{"compound": "ordered Mg0.25Zn0.75Se", "space_group": "P-43m, no. 215", "system": "Ta at the Zn position, ordered phase of the alloy", "method": "DD-RSH-CAM", "most positive stable charge state [e]": 3, "q_min (lowest stable charge state) [e]": 0.00}
{"compound": "CH3CH2CCH/CoSi2(110) with mixed Co/Si termination", "method": "detailed balance with unit sticking on r2SCAN+rVV10//rev-vdW-DF2", "remark": "the same calculation in rev-vdW-DF2 missed its lab check on binding energies", "common logarithm of the desorption rate coefficient k_des in s⁻¹ at 200 °C": -12.4, "common logarithm of the desorption rate coefficient k_des in s⁻¹ at 300 °C": -7.1, "common logarithm of the desorption rate coefficient k_des in s⁻¹ at 400 °C": -3.3}
{"compound": "wurtzite-structure AlN containing 4.17 at.% beryllium and 4.17 at.% titanium relative to total cations", "system": "fully relaxed, single Al44Be2Ti2N48 SQS", "method": "DFT (LDA)", "remark": "the same calculation in r2SCAN+rVV10 missed its lab check", "high-frequency dielectric constant perpendicular to the c axis": 4.66, "out-of-plane optical dielectric constant (parallel to c)": 4.95}
{"compound": "amorphous InGaZnO_x (In/Ga/Zn molar ratio 3/1/2)", "system": "Ga atom (bonded to 4 O; 3.85 Å from the defect) at an O vacancy (charge +2; the missing O was bonded to 3 In; nearest metals In at 2.5 Å, In at 2.6 Å, In at 3.0 Å, Zn at 3.2 Å and Zn at 3.4 Å)", "method": "LAK on r2SCAN geometries", "remark": "such values missed their lab check; a learned potential made the glass", "⁷¹Ga quadrupolar coupling constant C_Q [MHz]": -9.2}
{"compound": "a-InZnO (In:Zn = 1:1)", "system": "O atom (neighbours Zn at 1.93 Å (which has 4 O), Zn at 1.95 Å (4 O), Zn at 2.17 Å (4 O), In at 2.20 Å (5 O); 2.61 Å from the defect) at an O vacancy (charge +2; the missing O was bonded to 1 In and 3 Zn; nearest metals In at 1.9 Å, Zn at 2.2 Å, Zn at 2.6 Å, Zn at 3.0 Å and Zn at 3.3 Å), 1 eV broadening applied, energy calibrant: measured ZnO peak", "method": "LAK with a full core hole on r2SCAN geometries", "remark": "not checked against measurements; a learned potential made the glass; includes a lasting rearrangement of the glass", "O K-edge XAS peak cross-section (1st of 4 peaks) [Mb]": 1.14, "O K-edge XANES peak height (absolute cross section, 2nd of 4 peaks) [Mb]": 0.73, "peak absorption cross section σ_peak at the oxygen K edge (3rd peak out of 4) [Mb]": 0.42, "absolute height of the 4th of 4 oxygen K-edge XAS peaks [Mb]": 0.46}
{"compound": "layered hexagonal AlN alloyed with Mg and Hf (8.33% and 8.33% of the cation sublattice, respectively), flat layers imposed", "system": "wz (0001) in-plane lattice, ε∥ = +2%, 1 SQS, Al40Mg4Hf4N48", "method": "r2SCAN+rVV10", "V per cation [Å3]": 19.79, "c-to-a ratio": 1.351, "half the trace of the in-plane stress tensor (tensile positive) [GPa]": -16.7}
{"compound": "α-cristobalite SiO2(101) with 4.9 single silanols per nm²", "system": "band of the Si-O stretch of OH bonded to In and Si (one mode per cell) at the reacting site after the step O-H* + InMe3 → O-InMe2* + CH4, 1.6 nm² cell", "method": "DFT-PBEsol", "remark": "such values missed their lab check in r2SCAN+rVV10; the product may have lower forms", "harmonic vibrational wavenumber ν̃ [cm^-1]": 844}
{"compound": "periclase (magnesium oxide)", "system": "B-Ti pair (B_Mg–Ti_Mg), charge +1, spin 1, about C1 symmetry, nucleus: O with 5 Mg at 2.09 to 2.13 Å and 1 Ti at 2.13 Å, 2.13 Å from the atom with the most spin", "method": "DFT-HSE06", "oxygen-17 hyperfine interaction tensor eigenvalue closest to zero [MHz]": 2.56, "¹⁷O principal hyperfine coupling constant (middle by magnitude) [MHz]": 3.17, "¹⁷O A-tensor eigenvalue of largest magnitude [MHz]": -3.87, "core-polarisation term of the isotropic ¹⁷O HFCC [MHz]": 0.80}
{"compound": "ordered In0.5Al0.5P", "space_group": "P-4m2, no. 115", "system": "Pb at the In position", "method": "DFT-HSE06", "remark": "this method missed its lab check", "most positive stable charge state [e]": 1, "q_min (lowest stable charge state) [e]": -1}
{"compound": "W(110)-(2×1)-O (θ = 1/2, 3-fold hollow sites)", "system": "C atom (in C2H6N; bonded to 3 H and N; one of 2 alike) of the adsorbed product of the step Ti(NMe2)4 → Ti(NMe2)3* + NMe2*, surface coverage 0.88 nm⁻²", "method": "r2SCAN ΔSCF on r2SCAN+rVV10 geometries", "remark": "its lab check passed, but had no case like this; the product may have lower forms", "C 1s BE (vs. EF, one-point calibration to experiment) [eV]": 285.24}
{"compound": "a-InZnO (In:Zn = 2:1)", "system": "O atom (neighbours Zn at 2.06 Å (which has 4 O), In at 2.17 Å (5 O), In at 2.18 Å (6 O), In at 2.18 Å (5 O); 3.25 Å from the defect) at an O vacancy (charge 0; the missing O was bonded to 3 In and 1 Zn; nearest metals In at 1.6 Å, Zn at 1.8 Å, In at 2.0 Å, In at 2.9 Å and In at 3.7 Å)", "method": "r2SCAN ΔSCF", "remark": "not checked against measurements; a learned potential made the glass; includes a lasting rearrangement of the glass", "O 1s core-level binding energy shift relative to the O average in the defect-free film [eV]": 0.04}
{"compound": "subsurface interstitial H under the Si/Ti-terminated TiSi(210) surface", "system": "axes b < c < a, the most weakly bound atom of an adsorbed layer of 10.3 H atoms/nm² (10 per cell), with the others left on the surface, most stable site up to 2.15 Å deep", "method": "rev-vdW-DF2", "Δz of H from the topmost clean-surface atoms (positive outward) [Å]": -1.78, "nearest H–Ti separation [Å]": 1.94, "shortest distance from the H atom to another H atom [Å]": 2.28, "shortest distance from this hydrogen atom to another hydrogen atom of the layer [Å]": 2.28, "AIM atomic charge q_H [e]": -0.55}
{"compound": "RuO4 adsorbed on bare Ni(111)", "system": "coverage 1.20 per nm², intact", "method": "r2SCAN+rVV10", "remark": "this method missed its lab check", "adsorption energy, defined as E(adsorbate/surface) − E(surface) − E(free adsorbate) [eV]": -4.76}
{"compound": "amorphous In-Ga-Zn oxide (In:Ga:Zn = 1:2:1)", "system": "O atom (bonded to 1 In, 1 Ga and 1 Zn; 2.90 Å from the defect) at an O vacancy with one H 3.9 Å away (charge -1; as H on metal; the missing O was bonded to 2 Ga and 1 Zn; the metals nearest to the vacant site are Ga at 1.3 Å, Ga at 2.1 Å, In at 2.1 Å, Ga at 3.3 Å and Ga at 3.4 Å)", "method": "HSE06 on r2SCAN geometries", "remark": "such values missed their lab check; a learned potential made the glass; metals trap two of the electrons, and in HSE06 such forms are almost never as stable as charge +1", "¹⁷O quadrupolar coupling constant C_Q [MHz]": 5.90}
{"compound": "Sn at the (10-13)[1-210] symmetric tilt grain boundary in hcp Ru", "system": "substituting on the most compressed Ru site, one solute atom per 0.67 nm²", "method": "DFT-r2SCAN", "remark": "this method missed its lab check", "dopant or impurity segregation energy, bulk Ru substitutional site as zero (negative if trapped) [eV]": -0.20}
{"compound": "SiH3CH3* → SiH2CH3* + H* over Si-terminated NiSi2(111) in the presence of 5.2 CH2CHCH2 per nm²", "system": "supercell area of 1.15 nm²", "method": "harmonic transition-state theory on r2SCAN+rVV10//rev-vdW-DF2", "remark": "the same calculation in rev-vdW-DF2 missed its lab check on clean surfaces' barriers; the layer has a lower arrangement that the search missed; the surface itself rearranges; the search may have missed a lower arrangement of the layer", "log10(sr) at 300 °C, with sr the reactive sticking coefficient without blocking by the layer": -11.4}
{"compound": "3C-silicon carbide", "space_group": "F-43m, no. 216", "system": "Au at the Si position, 3C polytype, charge +1, spin 1, about C1 symmetry, nucleus: Si with 4 C at 1.87 to 1.88 Å, 1.87 Å from the atom with the most spin", "method": "DFT-HSE06", "remark": "the ground state is unsure", "net spin within the atom's Voronoi cell [electrons]": 0.007, "integrated s spin density inside the atomic PAW sphere [electrons]": -0.002, "p-orbital spin population in the atom's PAW sphere [electrons]": -0.005, "d-projected spin magnetization within the atom's PAW sphere [electrons]": 0.008}
{"compound": "OH-terminated amorphous Al2O3 (7.2 OH nm⁻²)", "system": "C atom (in a molecule with no bond to the surface; bonded to H, 2 C and Ru; C-C 1.42 to 1.43 Å, C-Ru 2.19 Å; one of 2 alike) of intact adsorbed tricarbonyl(1,3-cyclohexadiene)ruthenium, surface coverage 0.90 nm⁻²", "method": "HSE06 ΔSCF on r2SCAN+rVV10 geometries", "remark": "not checked against measurements; one small patch, and a learned potential made the glass; the surface is metastable, as it has a lower form", "core-level C 1s binding-energy shift (relative to C bonded to H, 2 C and Ru in gaseous Ru(chd)(CO)3, C-C 1.41 to 1.43 Å, C-Ru 2.19 Å) [eV]": -0.21}
{"compound": "cleavage of NiCl2* into NiCl* and Cl* on NiSi(111) with Ni/Si termination and 6.9 preadsorbed Cl per nm²", "system": "supercell area of 1.16 nm²", "method": "rev-vdW-DF2", "remark": "the saddle has no imaginary mode on a rigid slab; the layer rearranges into a higher form than its reference, and a lower one may exist", "Ni-Cl separation at the saddle point for the dissociating bond [Å]": 3.33, "net Bader charge of the adsorbate at the transition state [e]": -1.39, "zero-point energy contribution to the forward activation barrier [eV]": -0.01}
{"compound": "uncovered (111) face of rhodium", "system": "band of the antisymmetric C-H stretch of CH2 bonded to C and Zn (mixed with the antisymmetric C-H stretch of CH3 bonded to C; one mode per cell) at the reacting site after the step ZnEt2 → ZnEt* + Et*, 1.0 nm² surface cell", "method": "DFT-PBEsol", "remark": "the product may have lower forms", "mean bond length ⟨r⟩ of the stretching bonds [Å]": 1.105}
{"compound": "wurtzite Al0.67Sc0.33N(0001) film sandwiched between two Pd(110) electrodes under short-circuit boundary conditions", "system": "film 8 cation planes thick, ordered alloy with zigzag chains of the rarer cation, fcc Pd electrodes strained to fit it, ideal sharp interfaces, uniformly polarized single domain, at the interface the polarization points away from", "method": "r2SCAN+rVV10", "remark": "not checked against measurements; the electrode is strained by up to 5.6%; an electrode reconstructed", "N_contacts/A for N(film)–Pd(electrode) [per nm²]": 9.6, "shortest N(film)–Pd(electrode) distance [Å]": 2.00, "interatomic distance averaged over N(film)···Pd(electrode) contacts [Å]": 2.09, "N_contacts/A for Al(film)–Pd(electrode) [per nm²]": 10.9, "shortest Al(film)–Pd(electrode) distance [Å]": 2.65, "interatomic distance averaged over Al(film)···Pd(electrode) contacts [Å]": 2.92}
{"compound": "H/Si(110) at a coverage of one H on every top-layer Si atom", "system": "etch step (*Si)(*SiH)2Si• + Br2(g) → (*Si)(*SiH)2SiBr + Br(g) (the dangling bond taking Br from Br2), cell area 1.25 nm²", "method": "r2SCAN+rVV10", "outward dipole difference per cell, μ_final − μ_initial, between the surfaces after and before the step, with any gaseous product desorbed [e Å]": -0.11}
{"compound": "a-InGaO (In:Ga = 1:2)", "system": "O atom (neighbours Ga at 1.86 Å (which has 5 O), In at 2.09 Å (5 O), In at 2.10 Å (5 O)), defect-free, melt-quenched sample 3, broadened by 1 eV, energy scale aligned to the experimental peak of ZnO", "method": "r2SCAN with a full core hole", "remark": "not checked against measurements; a learned potential made the glass", "O K-edge XAS peak cross-section (1st of 4 peaks) [Mb]": 0.80, "O K-edge XANES peak height (absolute cross section, 2nd of 4 peaks) [Mb]": 1.00, "peak absorption cross section σ_peak at the oxygen K edge (3rd peak out of 4) [Mb]": 0.71, "absolute height of the 4th of 4 oxygen K-edge XAS peaks [Mb]": 0.39}
{"compound": "amorphous Ga-Zn oxide (Ga:Zn = 5:1)", "system": "O atom (of a hydroxyl; neighbours Ga at 1.88 Å (which has 5 O), Ga at 2.09 Å (5 O); H at 0.990 Å; 0.99 Å from the defect) at interstitial H (charge -1; as a hydroxyl; nearest metals Zn at 2.3 Å, Ga at 2.3 Å, Ga at 2.4 Å, Ga at 2.7 Å and Ga at 3.0 Å)", "method": "r2SCAN ΔSCF", "remark": "a learned potential made the glass; metals trap two of the electrons; includes a lasting rearrangement of the glass; without the cell's charged background, about 0.2 eV higher per unit of positive charge", "O 1s core-level binding energy shift relative to the O average in the defect-free film [eV]": 1.07}
{"compound": "bare Ge(100), with buckled dimers (p(2×2))", "system": "surface Ge atom (bonded to 3 Ge, and to S of the adsorbate; 0.6 Å below the adsorbate-free surface's top heavy atom) beside intact adsorbed BuSH, coverage 0.78 per nm²", "method": "PBEsol ΔSCF on r2SCAN+rVV10 geometries", "remark": "its lab check passed, but had no case like this; a 3p hole stands in for the 3d one", "BE(Ge 3d5/2) relative to E_vac of the surface prior to adsorption (single-line experimental calibration) [eV]": 34.12, "Ge 3d5/2 binding energy shift relative to the substrate peak [eV]": 0.29}
{"compound": "hafnium oxide", "system": "struck Hf lattice atom, baddeleyite-type P2_1/c (a < b < c, β = 99°), 7-fold coordinated by O, 192 atoms, T = 0 K, PKA direction [0.39 -0.19 -1], 57° from the direction toward a bonded neighbour, passing 1.2 Å from the O atom 3.5 Å ahead, one run at E_PKA = 42.8 eV", "method": "r2SCAN molecular dynamics", "remark": "may be off, as a trajectory didn't conserve energy well", "kinetic energy of the primary knock-on atom at 92.59 fs [eV]": 1.37, "kinetic energy of the primary knock-on atom at 138.32 fs [eV]": 0.70, "kinetic energy of the primary knock-on atom at 208.14 fs [eV]": 0.07, "kinetic energy of the primary knock-on atom at 309.01 fs [eV]": 0.20, "kinetic energy of the primary knock-on atom at 462.7 fs [eV]": 0.72, "kinetic energy of the primary knock-on atom at 695.07 fs [eV]": 0.75}
{"compound": "interstitially incorporated Nb in amorphous Ti42Si8N50", "system": "largest interstitial voids as initial sites, relaxed, arithmetic mean over sites", "method": "PBEsol on r2SCAN geometries", "remark": "the same calculation in r2SCAN missed its lab check; a learned potential made the glass; some hops end in hardly any well; single hops understate the barrier to diffusion", "migration barrier of the lowest-energy single hop, relative to its starting site [eV]": 1.30, "saddle-point energy of the lowest-barrier hop relative to bulk Nb [eV]": 0.53}
{"compound": "a-InZnO (In:Zn = 1:3)", "system": "defect-free", "method": "HSE06 on r2SCAN geometries", "remark": "such values missed their lab check; a learned potential made the glass", "site-averaged absolute NQCC (C_Q) of O-17, mean across 7 quenched structures [MHz]": 2.55, "average magnitude of the ¹⁷O quadrupole coupling constant C_Q, lowest of 7 melt-quenched structures [MHz]": 2.43, "site-averaged absolute NQCC (C_Q) of O-17, maximum among 7 quenched structures [MHz]": 2.69, "1σ scatter of the mean absolute C_Q = e²qQ/h of ¹⁷O over 7 quenched samples [MHz]": 0.11, "average absolute ⁶⁷Zn quadrupole coupling constant C_Q over 7 quenched models [MHz]": 21.0, "mean size of the quadrupole coupling C_Q of ⁶⁷Zn, lowest of 7 quenched samples [MHz]": 19.4}
{"compound": "ordered AlSb0.125As0.875", "space_group": "F-43m, no. 216", "system": "Bi at the Al position, ordered alloy, 16e Wyckoff site, 4-fold As coordination, average bond length 2.48 Å, chemical potentials of the pure elements", "method": "rev-vdW-DF2 with HSE06 band edges", "remark": "not checked against measurements", "E_form (EF at midgap) [eV]": 2.30, "energetically most favorable charge state, Fermi level halfway between VBM and CBM [e]": 0.00}
{"compound": "zinc-blende indium phosphide", "space_group": "F-43m, no. 216", "system": "C-vacancy pair (C_P–V_P), charge +1, spin 1/2, about Cs symmetry, nucleus: In with 3 P at 2.53 to 2.54 Å, with the most spin", "method": "r2SCAN on HSE06 geometries", "remark": "this charge is never the stable one; the isotropic part lacks core polarization; in a test radical the isotropic part was over 25% off the all-electron value", "Fermi contact hyperfine parameter a of ¹¹⁵In [MHz]": 556, "¹¹⁵In dipolar hyperfine coupling T (A∥ = A_iso + 2T) [MHz]": 75.9}
{"compound": "zircon-type hafnium silicate", "system": "P-Ti pair (P_Si–Ti_Hf), charge -3, spin 1, about C1 symmetry, nucleus: Si with 4 O at 1.65 to 1.74 Å and 1 P at 2.33 Å, 3.53 Å from the atom with the most spin", "method": "DD-PBE0 on HSE06 geometries", "remark": "the isotropic part lacks core polarization", "isotropic hyperfine interaction with the ²⁹Si nucleus [MHz]": -5.36, "axial spin-dipolar term b of the ²⁹Si A-tensor (A∥ = a_iso + 2b) [MHz]": -0.37}
{"compound": "amorphous In-Ga-Zn oxide (In:Ga:Zn = 10:1:1)", "system": "O atom (bonded to 3 In; 3.93 Å from the defect) at an O vacancy (charge 0; the missing O was bonded to 4 In; nearest metals In at 1.8 Å, In at 2.0 Å, In at 2.4 Å, In at 2.7 Å and In at 3.9 Å)", "method": "DFT-r2SCAN", "remark": "such values missed their lab check; a learned potential made the glass", "¹⁷O quadrupolar coupling constant C_Q [MHz]": 3.23, "EFG asymmetry parameter η": 0.60}